crystal, case, functional, remark, shortest Co–Co bond length [Å], longest Co-Co bond distance [Å], surface–adsorbate Co–F bond length [Å]
clean Co(0001), "surface Co atom (bonded to 9 Co, and to F of the adsorbate; level with the adsorbate-free surface's top heavy atom; one of 6 alike) beside reacted ClF3 (split into Cl (on Co) and 3 × F (on Co)), coverage = 1.19/nm2", r2SCAN+rVV10, other products may be lower, 2.40, 2.57, 2.02